monoclinic Rb2MnTe2 [C2/c], neutral interstitial H atom (H_i), 30-atom host supercell, chemical potentials taken from the elemental phases by PET-OMat-S (machine-learned potential) → defect formation energy 0.7 eV
trigonal In4TeSeS2 [P3m1], neutral Se vacancy (VSe), 32-atom host supercell, chemical potentials taken from the elemental phases by r2SCAN+rVV10 → defect formation energy 2.7 eV
rutile GeO2 [P4_2/mnm], neutral Ge vacancy (VGe), 24-atom supercell, Ge-rich conditions by WC (remark: doubtful: it includes the strain energy of another functional's geometry) → defect formation energy 11.0 eV
monoclinic HfO2, neutral O vacancy (VO) (4-fold site), 24-atom supercell, Hf-rich conditions by PET-OMAD-S (machine-learned potential) → defect formation energy 1.6 eV
WMo3N4 [P-6m2], neutral Mo vacancy (site 2 of 2), 32-atom cell, from the pure elements by PET-OMAD-S (machine-learned potential) → defect formation energy -0.1 eV
orthorhombic Mg5ZnO6 [Cmmm], neutral Mg vacancy (VMg) (site 2 of 3), 24-atom host supercell, chemical potentials taken from the elemental phases by r²SCAN → defect formation energy 8.8 eV
tetragonal NaAgSe [P4/nmm], neutral Na vacancy (VNa), 24-atom host supercell, chemical potentials taken from the elemental phases by GGA-PBEsol (remark: doubtful: it includes the strain energy of another functional's geometry) → defect formation energy 2.0 eV
marcasite-type RuSb2, neutral Sb antisite on the Ru site (SbRu), Sb-rich chemical potentials, 24 atoms per supercell, biaxial ε_∥ = -2.4% in (001) by GGA-PBEsol (remark: doubtful: it includes the strain energy of another functional's geometry) → defect formation energy 2.1 eV
AuInO2 [R-3m], neutral Au-on-In antisite, 28-atom cell, from the pure elements by AM05 (remark: doubtful: it includes the strain energy of another functional's geometry) → defect formation energy 5.0 eV
orthorhombic TiHfO4 [Pmma], neutral Hf vacancy (VHf), 24-atom host supercell, chemical potentials taken from the elemental phases by PET-OMat-S+D3(BJ) (machine-learned potential) → defect formation energy 15.9 eV
trigonal K2GeF6 [P-3], neutral F interstitial (F_i), 27-atom host supercell, chemical potentials taken from the elemental phases by r²SCAN → defect formation energy 1.1 eV
tetragonal HfZrO4 [I4_1/a], neutral Zr vacancy (VZr), 24-atom host supercell, chemical potentials taken from the elemental phases by GGA-PBEsol (remark: doubtful: the cell isn't fully relaxed) → defect formation energy 16.6 eV
trigonal Ga8Se5S3 [P3m1], neutral interstitial Cu atom (Cu_i), 48-atom host supercell, chemical potentials taken from the elemental phases by rVV10 → defect formation energy 1.8 eV
Sb2Te3, neutral Sb antisite on the Te site (SbTe) (3-fold site) in a sheet, biaxial ε_∥ = -2%, cell size 45 atoms, Sb-rich chemical potentials by r²SCAN (remark: doubtful: it includes the strain energy of another functional's geometry) → defect formation energy 0.6 eV
orthorhombic Hf3ZrO8 [Amm2], neutral O vacancy (VO) (site 6 of 6), 24-atom host supercell, chemical potentials taken from the elemental phases by GGA-PBE → defect formation energy 6.1 eV
collapsed tetragonal CaFe2As2, neutral Ca vacancy (VCa), 25-atom host supercell, chemical potentials taken from the elemental phases by GGA-PBEsol → defect formation energy 3.1 eV
tetragonal Nb2W3 [I4/mmm], neutral W vacancy (VW) (next to 4 Nb and 4 W), 25-atom supercell, W-rich conditions by GGA-PBEsol → defect formation energy 3.8 eV
CsGaS2-mC16 [C2/c], neutral S vacancy, 32-atom cell, from the pure elements by GGA-PBEsol → defect formation energy 2.3 eV
ZrTi3O8 [Cmmm], neutral Zr-on-Ti antisite (site 2 of 2), 24-atom cell, from the pure elements by GGA-PBE (remark: doubtful: it includes the strain energy of another functional's geometry) → defect formation energy -0.6 eV
Al3In [R-3m], neutral Al vacancy, under -1.5% of biaxial strain in the (111) plane, 36-atom cell, In-rich by r²SCAN (remark: doubtful: it includes the strain energy of another functional's geometry) → defect formation energy 0.2 eV
monoclinic GeSiN2O [Cc], neutral Ge antisite on the Si site (GeSi), 30-atom host supercell, chemical potentials taken from the elemental phases by r²SCAN (remark: doubtful: it includes the strain energy of another functional's geometry) → defect formation energy 3.1 eV
trigonal SnPt2Se6 [P-3m1], neutral Se vacancy (VSe) (site 1 of 3), 36-atom host supercell, chemical potentials taken from the elemental phases by PET-OMat-S (machine-learned potential) (remark: doubtful: it includes the strain energy of another functional's geometry) → defect formation energy 1.7 eV
trigonal WPtS3Te [P3m1], neutral Pt antisite on the W site (PtW), 24-atom host supercell, chemical potentials taken from the elemental phases by rev-vdW-DF2 → defect formation energy 2.3 eV
monoclinic MgZnO2 [Cm], neutral Mg vacancy (VMg) (site 1 of 2), 36-atom host supercell, chemical potentials taken from the elemental phases by BLYP+D3 (remark: doubtful: it includes the strain energy of another functional's geometry) → defect formation energy 9.1 eV